Simulation summary

LiSrTa2O6F in Imma by DFT (r2SCAN) → theoretical smallest direct band-gap energy E_g,dir 4.53 eV, theoretical fundamental gap including spin–orbit effects 4.14 eV
Mg4Ca3Sr2 in P-3m1 by DFT (r2SCAN) → ε_2 at 3 eV excluding the intraband (Drude) term 4.2, ε_2 at 5 eV excluding the intraband (Drude) term 2.2
PuScRbCl6 in P-31c by r2SCAN+rVV10 shifted to the HSE06 gap → direct optical absorption onset E_onset at 10 μm⁻¹ 1.12 eV
MgCu5Zn4 in P4/mmm by DFT (r2SCAN) → bulk modulus K 117 GPa
TiUBiO6 in P-31c by r2SCAN+U → volume per atom 14.0 Å^3/atom
NpAg2I6 in R3 by r2SCAN+rVV10 → effective mass of electrons 11.00 m0
Cr2MgAgO8 in C2/m by DFT (r2SCAN) → electron effective mass along b 9.6 m0, m_e* at 7° from [10−1] 11 m0, m_e* at 11° from [101] 44 m0
LiRu2(P2O7)2 in P-1 by DFT (r2SCAN) → volume per atom 12.0 Å^3/atom
CdGeO3 in C2/c by DFT (r2SCAN) → ratio of bulk modulus to shear modulus 2.67, longitudinal wave velocity 5.22 km s⁻¹, transverse wave speed c_T 2.61 km s⁻¹, v_m 2.93 km s⁻¹, Debye temperature θ_D 370 K, amorphous limit of the lattice thermal conductivity 1.0 W/(m K) [expt.: CdGeO3 (phase not stated): longitudinal speed of sound 4.78 km/s (polycrystal, complex structure, not garnet, bulk density 5.71 g/cm3), transverse speed of sound 2.44 km/s (polycrystal, complex structure, not garnet, bulk density 5.71 g/cm3)]
SnScAuSeS2 in Cmcm by DFT (r2SCAN) → bulk modulus K 51 GPa
RaSr2(PO4)2 in R-3m by DFT (r2SCAN) → V_zz at the Ra nucleus -42.3 ×10²¹ V/m², EFG asymmetry parameter η at the Ra site 0.00, V_zz at the Sr nucleus 0.00 ×10²¹ V/m², V_zz at the P nucleus -0.79 ×10²¹ V/m², EFG asymmetry parameter η at the P site 0.00
CrInSbO6 in P42nm by r2SCAN+SOC → Cr orbital magnetic moment (spin quantization axis along c) -0.029 μB, Cr orbital moment for magnetization along the a axis -0.035 μB
NbSeS in P63mc by r2SCAN+rVV10 → E(VB) − E(VB−1) in the spin channel of the valence-band maximum 0.00 eV
MoRb2Se3 in C2/m by r2SCAN+rVV10 → V_zz at the Mo nucleus -5.57 ×10²¹ V/m², EFG asymmetry parameter η at the Mo site 0.37, abs(C_Q) for Mo 2.97 MHz, frequency of the uppermost Mo NQR line 0.867 MHz
La4OS4Cl2 in Cmc21 by r2SCAN+SOC → spin-splitting energy ΔE (VB) 0.00 meV, linear-in-k valence-band spin-splitting parameter 0.09 eV Å, spin-splitting energy ΔE (CB) 0.00 meV, spin-splitting coefficient α_CB 0.06 eV Å
Fe2KRbCl8 in C2/m by r2SCAN+U+rVV10 → volume per atom 30.8 Å^3/atom
RhCa4Sr in Immm by DFT (r2SCAN) (remark: elastically unstable) → second-order elastic constant C11 47.9 GPa, second-order elastic constant C12 6.4 GPa, second-order elastic constant C13 9.5 GPa, second-order elastic constant C22 39.6 GPa, second-order elastic constant C23 7.6 GPa, second-order elastic constant C33 20.3 GPa
Fr2YCuCl6 in Fm-3m by r2SCAN+rVV10 → average net Bader charge per Fr atom 0.88 e, average net Bader charge per Y atom 2.15 e, average net Bader charge per Cu atom 0.73 e, average net Bader charge per Cl atom -0.77 e
Y3Zr3NiTe2 in P-62m by DFT (r2SCAN) → avg. Im ε_inter for λ from 800 to 2500 nm 27
ZnNa2PH in P21/m by DFT (r2SCAN) → V_zz at the H nucleus 0.49 ×10²¹ V/m², EFG asymmetry parameter η at the H site 0.08, abs(C_Q) for H 0.034 MHz, frequency of the uppermost H NQR line 0.026 MHz
RuCoGd in Imma by hybrid DFT (HSE06) → theoretical band gap 0.00 eV
langasite-type TaGa3Sr3Si2O14 by r2SCAN shifted to the HSE06 gap → static refractive index n(0) 1.76, high-frequency dielectric constant 3.11, refractive index at a wavelength of 589 nm 1.79, static electronic birefringence 0.038, 589 nm birefringence 0.042, Abbe number V_d 50
AmMnBa3S6 in R-3c by r2SCAN+rVV10 → minimum manganese–sulfur bond distance d_min 2.50 Å, minimum americium–sulfur bond distance d_min 2.78 Å, minimum barium–sulfur bond distance d_min 3.18 Å
MgCd2Te3 in Cc by r2SCAN+rVV10 → V_zz at the Mg nucleus -0.048 ×10²¹ V/m², EFG asymmetry parameter η at the Mg site 0.36, abs(C_Q) for Mg 0.232 MHz, frequency of the uppermost Mg NQR line 0.068 MHz